TaFe2As3 (space group P-6m2) was studied in r2SCAN+rVV10, where its energy of formation equals 0.0 eV per atom. Within r2SCAN+U+rVV10, Bi2NiO5 (space group I4/mmm) is found to have an energy of formation of -0.9 eV per atom. Ru3AlSb4 (space group P2/m) was studied in r2SCAN+rVV10, where its energy of formation equals -0.4 eV per atom. Within r2SCAN+rVV10, AsF (space group Cmce) is found to have an energy of formation of -1.3 eV per atom. Within r2SCAN, the lanthanum oxide La4O5 (space group No. 164) is found to have an energy of formation of -3.4 eV per atom. the strontium gold tin fluoride SrAuSnF7 (space group No. 47) was studied in r2SCAN, where its energy of formation equals -2.7 eV per atom. the La-Ru compound La3Ru7 (space group No. 166) was studied in r2SCAN, where its energy of formation equals 0.1 eV per atom. RuSiO6 (space group P-1) was studied in r2SCAN+rVV10, where its energy of formation equals -1.6 eV per atom. Within r2SCAN, the silver oxide Ag2O3 (space group No. 43) is found to have an energy of formation of 0.0 eV per atom. Measurements on it find a formation enthalpy of 33.9 kJ/mol, or 0.0703 eV/atom (298 K). the copper cobalt oxide CuCo2O3 (space group No. 186) was studied in r2SCAN+U, where its energy of formation equals -1.0 eV per atom. Within PBEsol, orthorhombic-II ZrO2 is found to have an energy of formation of -3.5 eV per atom. Experimentally, ZrO2 (phase not stated) has a formation enthalpy of -1084.4 kJ/mol. the yttrium cobalt carbide YCoC (space group No. 63) was studied in r2SCAN, where its energy of formation equals -0.1 eV per atom.